Computed values

| formula | symmetry | case | method | remark | isotropic ¹H hyperfine coupling a [MHz] | axial ¹H hyperfine coupling b (A∥ = a + 2b) [MHz] | net spin on the atom (in its Voronoi cell) [electrons] |
|---|---|---|---|---|---|---|---|
| BN (boron nitride) | F-43m, no. 216 | V_B-H_i complex, charge +1, spin 3/2, about C3v symmetry, nucleus: H with 1 N at 1.03 Å, part of the defect, 2.04 Å from the atom with the most spin | DD-PBE0 on HSE06 geometries | a state with opposed spins is lower; not HSE06's ground state | -2.40 | 4.59 | 0.081 |
| HfZrO4 | Pc | Al on Hf's site next to interstitial H, polar orthorhombic phase, Hf and Zr in alternate (001) planes, charge -1, spin 1/2, about C1 symmetry, nucleus: H with 1 O at 0.98 Å and 1 Zr at 2.46 Å, part of the defect, 3.0 Å from the atom with the most spin | PBEsol on HSE06 geometries | this charge is never the stable one | 2.24 | 1.18 | 0.002 |
| GaP (gallium monophosphide) | - | Mg_Ga-H_i complex, charge -1, spin 1/2, about Cs symmetry, nucleus: H with 1 P at 1.55 Å and 1 Mg at 2.13 Å, part of the defect, 3.99 Å from the atom with the most spin | r²SCAN on HSE06 geometries | this charge is never the stable one | 409 | 0.66 | 0.207 |